Within LAK on r²SCAN geometries, an O atom (bonded to 2 Ga; to 1 In and 2 Ga without the defect; 1.56 Å from the defect) at interstitial H (charge -1; as a hydroxyl; nearest metals Ga at 2.4 Å, Ga at 2.5 Å, Ga at 2.7 Å, In at 2.8 Å and Ga at 2.9 Å) in amorphous InGaZnO4 (remark: such values missed their lab check; a learned potential made the glass; it may ionize in a larger cell; metals trap two of the electrons, and in HSE06 such forms are almost never as stable as charge +1) is found to have a ¹⁷O quadrupole coupling constant (C_Q) of -3.45 MHz.
An O atom (bonded to 2 In and 1 Zn; to 3 In and 1 Zn without the defect; 2.50 Å from the defect) at interstitial H (charge +1; as a hydroxyl; nearest metals Zn at 2.3 Å, Zn at 2.6 Å, Zn at 2.7 Å, In at 2.8 Å and In at 2.8 Å) in amorphous In-Ga-Zn-O (In:Ga:Zn = 4:2:3) was studied in r²SCAN (remark: such values missed their lab check; a learned potential made the glass), where its ¹⁷O quadrupole coupling constant (C_Q) equals -1.88 MHz and its asymmetry parameter η of the electric field gradient tensor equals 0.84.
Within HSE06 on r²SCAN geometries, an O atom (bonded to 1 Ga and 3 Zn at 1.82 to 2.40 Å) in a-GaZnO (Ga:Zn = 1:2) (quenched structure 1, no defects) (remark: such values missed their lab check; a learned potential made the glass) is found to have a ¹⁷O quadrupole coupling constant (C_Q) of 3.57 MHz.
An O atom (bonded to 2 In, 1 Ga and 1 Zn; to 3 In and 1 Zn without the defect; 1.82 Å from the defect) at an O vacancy (charge +2; the missing O was bonded to 3 In and 1 Ga; nearest metals Ga at 2.1 Å, In at 2.5 Å, In at 2.5 Å, In at 2.6 Å and Zn at 2.8 Å) in amorphous In-Ga-Zn-O (In:Ga:Zn = 4:1:1) was studied in r²SCAN (remark: such values missed their lab check; a learned potential made the glass), where its ¹⁷O quadrupole coupling constant (C_Q) equals -2.00 MHz and its asymmetry parameter η of the electric field gradient tensor equals 0.89.
An O atom (bonded to 2 Ga and 2 Zn; 3.23 Å from the defect) at an O vacancy holding one H (charge -1; as H on metal; the missing O was bonded to 4 Zn; nearest metals Zn at 1.4 Å, Zn at 1.6 Å, Zn at 1.8 Å, Zn at 2.2 Å and Zn at 3.6 Å) in a-GaZnO (Ga:Zn = 1:5) was studied in r²SCAN (remark: such values missed their lab check; a learned potential made the glass; metals trap two of the electrons, and in HSE06 such forms are almost never as stable as charge +1), where its ¹⁷O quadrupole coupling constant (C_Q) equals 2.30 MHz and its asymmetry parameter η of the electric field gradient tensor equals 0.86.
An O atom (neighbours Zn at 1.92 Å (which has 4 O), In at 2.07 Å (5 O), In at 2.10 Å (6 O), In at 2.42 Å (6 O); 1.86 Å from the defect) at an O vacancy (charge +2; the missing O was bonded to 3 In and 1 Zn; nearest metals Zn at 1.9 Å, In at 2.3 Å, In at 2.6 Å, In at 2.7 Å and In at 3.2 Å) in a-InZnO (In:Zn = 2:1) was studied in LAK on r²SCAN geometries (remark: such values missed their lab check; a learned potential made the glass), where its ¹⁷O quadrupole coupling constant (C_Q) equals -1.59 MHz and its asymmetry parameter η of the electric field gradient tensor equals 0.46.
Within r²SCAN, an O atom (bonded to 1 Ga and 3 Zn; to 1 Ga and 2 Zn without the defect; 3.53 Å from the defect) at interstitial H (charge +1; as a hydroxyl; nearest metals Zn at 2.2 Å, Zn at 2.4 Å, Ga at 2.4 Å, Zn at 2.5 Å and Zn at 2.5 Å) in amorphous In-Ga-Zn-O (In:Ga:Zn = 1:3:2) (remark: such values missed their lab check; a learned potential made the glass) is found to have a ¹⁷O quadrupole coupling constant (C_Q) of 2.90 MHz and an asymmetry parameter η of the electric field gradient tensor of 0.63.
An O atom (bonded to 1 In, 1 Ga and 1 Zn at 1.82 to 2.20 Å) in amorphous In-Ga-Zn-O (In:Ga:Zn = 1:2:1) (quenched structure 2, no defects) was studied in r²SCAN (remark: such values missed their lab check; a learned potential made the glass), where its ¹⁷O quadrupole coupling constant (C_Q) equals 5.22 MHz and its asymmetry parameter η of the electric field gradient tensor equals 0.70.
Within LAK on r²SCAN geometries, an O atom (bonded to 1 In, 1 Ga and 1 Zn at 1.80 to 2.14 Å) in amorphous In-Ga-Zn-O (In:Ga:Zn = 1:1:2) (quenched structure 4, no defects) (remark: such values missed their lab check; a learned potential made the glass) is found to have a ¹⁷O quadrupole coupling constant (C_Q) of 5.25 MHz.
An O atom (bonded to 3 Ga; 3.03 Å from the defect) at an O vacancy (charge +2; the missing O was bonded to 3 Ga; nearest metals Ga at 2.3 Å, Ga at 2.4 Å, Ga at 2.7 Å, Ga at 3.0 Å and Ga at 3.3 Å) in amorphous Ga2O3 was studied in LAK on r²SCAN geometries (remark: such values missed their lab check; a learned potential made the glass), where its ¹⁷O quadrupole coupling constant (C_Q) equals 4.10 MHz.
Within r²SCAN, an O atom (bonded to 2 In and 2 Zn; 3.65 Å from the defect) at an O vacancy (charge +2; the missing O was bonded to 3 In and 1 Ga; nearest metals Ga at 2.2 Å, In at 2.3 Å, In at 2.4 Å, In at 2.5 Å and Zn at 3.2 Å) in amorphous In-Ga-Zn-O (In:Ga:Zn = 3:1:2) (remark: such values missed their lab check; a learned potential made the glass) is found to have a ¹⁷O quadrupole coupling constant (C_Q) of 2.55 MHz and an asymmetry parameter η of the electric field gradient tensor of 0.67.
Within LAK on r²SCAN geometries, an O atom (bonded to 3 In and 1 Ga; 3.33 Å from the defect) at interstitial H (charge +1; as a hydroxyl; nearest metals Ga at 2.4 Å, Ga at 2.7 Å, In at 2.7 Å, Zn at 2.8 Å and Ga at 2.9 Å) in amorphous In-Ga-Zn-O (In:Ga:Zn = 2:3:1) (remark: such values missed their lab check; a learned potential made the glass) is found to have a ¹⁷O quadrupole coupling constant (C_Q) of -1.86 MHz.